Simulation summary

Within HSE06 at r2SCAN's lattice, a pair made of a B atom occupying a Si lattice site and an interstitial F atom in α-quartz silicon dioxide (charge -1, C1 symmetry, local vibrational mode: the 2nd highest of 4) (remark: its lab check passed, but had no case like this) is found to have an ω$_{harm}$ of 1376 cm-1.
The band of the bend of SiH bonded to three Si (4 modes per cell) at the reacting site before the step AsH3(g) → AsH2* + H* (at two bonded surface atoms (bare Si and bare Si)) on otherwise H-passivated (110) surface of Si (cell covering 1.3 square nanometres) was studied in PBEsol, where its intensity-weighted average harmonic wavenumber equals 590 cm-1.